Ru2CuAl in Pmn21; PET-OMat-S (machine-learned potential); Hill shear modulus 57.44 GPa; isotropic Young's modulus in the Voigt–Reuss–Hill (VRH) scheme 157.7 GPa
ScAlO3 in R3c, #161; rigid-ion Morse (force field); Hill shear modulus 106.2 GPa; isotropic Young's modulus in the Voigt–Reuss–Hill (VRH) scheme 272.8 GPa; maximum zone-centre phonon frequency ω_max of the modelled cell 826.5 cm-1; excess enthalpy over a mechanical mixture of R-3c Sc2O3 and R-3c Al2O3 99.62 meV atom⁻¹; ν_H 0.285; isotropic aggregate V_P 9.433 km/s; vs experiment: ScAlO3 (Pnma): longitudinal speed of sound 9.25 km/s (polycrystal, bulk density 4.15 g/cm3); ScAlO3 (perovskite, Pnma): shear modulus 140 GPa (isotropic aggregate)
ordered Cd0.2Hg0.2Zn0.6S in R3m, #160; Stillinger-Weber (force field); Hill shear modulus 31.70 GPa; isotropic Young's modulus in the Voigt–Reuss–Hill (VRH) scheme 84.49 GPa; C11 134.7 GPa; C12 61.45 GPa; C13 58.51 GPa; C33 131.1 GPa
ordered Mo0.75W0.25O3 in Im-3m, #229; CHGNet 0.3.0 (machine-learned potential); Hill shear modulus 98.83 GPa; isotropic Young's modulus in the Voigt–Reuss–Hill (VRH) scheme 253.0 GPa; maximum zone-centre phonon frequency ω_max of the modelled cell 1054 cm-1; ν_H 0.280; isotropic aggregate V_P 8.189 km/s; aggregate shear-wave velocity V_S 4.526 km/s
Pb2Sn2Te3Se in I4/mmm; PET-OMat-S (machine-learned potential); Hill shear modulus 19.59 GPa; isotropic Young's modulus in the Voigt–Reuss–Hill (VRH) scheme 50.61 GPa; maximum zone-centre phonon frequency ω_max of the modelled cell 115.8 cm-1; ν_H 0.292; isotropic aggregate V_P 3.088 km/s; aggregate shear-wave velocity V_S 1.674 km/s
Ti3ZrCrN5 in Cm, #8; PET-OMat-S (machine-learned potential); Hill shear modulus 139.6 GPa; isotropic Young's modulus in the Voigt–Reuss–Hill (VRH) scheme 348.3 GPa; maximum zone-centre phonon frequency ω_max of the modelled cell 598.4 cm-1; excess enthalpy over a mechanical mixture of C2/m Ti3Cr2N5 and C2/m Ti3Zr2N5 20.61 meV atom⁻¹; ν_H 0.247; isotropic aggregate V_P 8.400 km/s
In4GaAs2Sb3 in R3m; PET-OMat-S (machine-learned potential); Hill shear modulus 19.84 GPa; isotropic Young's modulus in the Voigt–Reuss–Hill (VRH) scheme 51.27 GPa; C11 69.59 GPa; C12 28.77 GPa; C13 23.20 GPa; C33 81.11 GPa
LaYO2I2 in Imma, #74; DFT (LDA); Hill shear modulus 24.18 GPa; isotropic Young's modulus in the Voigt–Reuss–Hill (VRH) scheme 59.13 GPa; maximum zone-centre phonon frequency ω_max of the modelled cell 559.3 cm-1; excess enthalpy over a mechanical mixture of P4/nmm LaOI and P4/nmm YOI 12.10 meV atom⁻¹; ν_H 0.223
InAlGa2O6 in Cm; MACE-MPA-0 (machine-learned potential); Hill shear modulus 63.13 GPa; isotropic Young's modulus in the Voigt–Reuss–Hill (VRH) scheme 164.7 GPa; maximum zone-centre phonon frequency ω_max of the modelled cell 693.2 cm-1; excess enthalpy over a mechanical mixture of Cm InGa3O6 and Cm InAl3O6 5.569 meV atom⁻¹; ν_H 0.305; isotropic aggregate V_P 6.407 km/s
CsRbSnCl6 in F-43m; MACE-MPA-0 (machine-learned potential); Hill shear modulus 5.12 GPa; isotropic Young's modulus in the Voigt–Reuss–Hill (VRH) scheme 12.65 GPa; maximum zone-centre phonon frequency ω_max of the modelled cell 286.9 cm-1; excess enthalpy over a mechanical mixture of Fm-3m Cs2SnCl6 and Fm-3m Rb2SnCl6 1.596 meV atom⁻¹; ν_H 0.236; isotropic aggregate V_P 2.202 km/s
ordered Cd2Sn0.5Si0.5O4 in F-43m, #216; SevenNet-l3i5 (machine-learned potential); Hill shear modulus 32.48 GPa; isotropic Young's modulus in the Voigt–Reuss–Hill (VRH) scheme 90.05 GPa; maximum zone-centre phonon frequency ω_max of the modelled cell 732.6 cm-1; excess enthalpy over a mechanical mixture of Fd-3m Cd2SnO4 and Fd-3m Cd2SiO4 10.98 meV atom⁻¹; ν_H 0.386; isotropic aggregate V_P 5.228 km/s
Sn2PbSi2Ge5 in C2; GFN1-xTB (tight binding); Hill shear modulus 27.14 GPa; isotropic Young's modulus in the Voigt–Reuss–Hill (VRH) scheme 71.81 GPa; maximum zone-centre phonon frequency ω_max of the modelled cell 334.0 cm-1
CoAu in P4/mmm; EAM (force field); Hill shear modulus 48.74 GPa; isotropic Young's modulus in the Voigt–Reuss–Hill (VRH) scheme 133.9 GPa; mixing energy relative to Au and Co in the Fm-3m structure -42.88 meV atom⁻¹; ν_H 0.374; isotropic aggregate V_P 4.000 km/s; aggregate shear-wave velocity V_S 1.794 km/s
ordered BiSbSe1.5S1.5 in Pm, #6; PET-MAD-S 1.6+D3(BJ) (machine-learned potential); Hill shear modulus 21.08 GPa; isotropic Young's modulus in the Voigt–Reuss–Hill (VRH) scheme 53.19 GPa; maximum zone-centre phonon frequency ω_max of the modelled cell 261.6 cm-1; ν_H 0.262
ordered Sn0.5Si0.25Ge0.25O2 in Pmmm, #47; MACE-MPA-0 (machine-learned potential); Hill shear modulus 105.0 GPa; isotropic Young's modulus in the Voigt–Reuss–Hill (VRH) scheme 268.5 GPa; maximum zone-centre phonon frequency ω_max of the modelled cell 834.5 cm-1; ν_H 0.278; isotropic aggregate V_P 7.565 km/s; aggregate shear-wave velocity V_S 4.194 km/s
Zn2SeO in Cmmm, #65; SevenNet-l3i5 (machine-learned potential); Hill shear modulus 21.76 GPa; isotropic Young's modulus in the Voigt–Reuss–Hill (VRH) scheme 59.19 GPa; maximum zone-centre phonon frequency ω_max of the modelled cell 452.6 cm-1; excess enthalpy over a mechanical mixture of P42/mnm ZnO and P42/mnm ZnSe 98.14 meV atom⁻¹; ν_H 0.360; isotropic aggregate V_P 4.396 km/s
beta-Sn3N4 in P6_3/m, #176; PET-OMat-S+D3(BJ) (machine-learned potential); Hill shear modulus 22.06 GPa; isotropic Young's modulus in the Voigt–Reuss–Hill (VRH) scheme 62.12 GPa; C11 148.2 GPa; C12 103.6 GPa; C13 68.54 GPa; C33 243.8 GPa; vs experiment: Sn3N4 (γ, spinel, Fd-3m): shear modulus 64 GPa (nanoindentation)
Fe3NiSbAs7 in Pm; PET-OMat-S (machine-learned potential); Hill shear modulus 74.54 GPa; isotropic Young's modulus in the Voigt–Reuss–Hill (VRH) scheme 185.6 GPa; maximum zone-centre phonon frequency ω_max of the modelled cell 325.7 cm-1; excess enthalpy over a mechanical mixture of P2/m Fe3NiSb8 and P2/m Fe3NiAs8 28.63 meV atom⁻¹; ν_H 0.245; isotropic aggregate V_P 5.439 km/s
L12 PdPt3; DFT-PBE; Hill shear modulus 62.26 GPa; isotropic Young's modulus in the Voigt–Reuss–Hill (VRH) scheme 171.0 GPa; ν_H 0.374; isotropic aggregate V_P 4.085 km/s; aggregate shear-wave velocity V_S 1.835 km/s; Debye temperature (elastic) 247.0 K
TiTaC in Imma, #74; PET-OMAD-S (machine-learned potential); Hill shear modulus 55.50 GPa; isotropic Young's modulus in the Voigt–Reuss–Hill (VRH) scheme 150.9 GPa
MgH2WO5 in P-1, #2; MACE-MPA-0 (machine-learned potential); Hill shear modulus 28.12 GPa; isotropic Young's modulus in the Voigt–Reuss–Hill (VRH) scheme 72.28 GPa; maximum zone-centre phonon frequency ω_max of the modelled cell 3530 cm-1; ν_H 0.285; isotropic aggregate V_P 4.682 km/s; aggregate shear-wave velocity V_S 2.566 km/s
Ba2ScGaO4F2 in I4/mmm, #139; DFT (LDA); Hill shear modulus 81.00 GPa; isotropic Young's modulus in the Voigt–Reuss–Hill (VRH) scheme 205.0 GPa; maximum zone-centre phonon frequency ω_max of the modelled cell 706.6 cm-1; excess enthalpy over a mechanical mixture of P4/mmm BaGaO2F and P4/mmm BaScO2F -26.19 meV atom⁻¹; ν_H 0.266; isotropic aggregate V_P 6.364 km/s
ordered Cd0.5Zn0.5O in Pmc2_1, #26; SevenNet-l3i5 (machine-learned potential); Hill shear modulus 26.72 GPa; isotropic Young's modulus in the Voigt–Reuss–Hill (VRH) scheme 74.28 GPa
ordered In0.75Ga0.25Se in P3m1, #156; PET-OMat-S+D3(BJ) (machine-learned potential); Hill shear modulus 13.46 GPa; isotropic Young's modulus in the Voigt–Reuss–Hill (VRH) scheme 34.78 GPa; C11 65.89 GPa; C12 23.00 GPa; C13 12.08 GPa; C33 37.60 GPa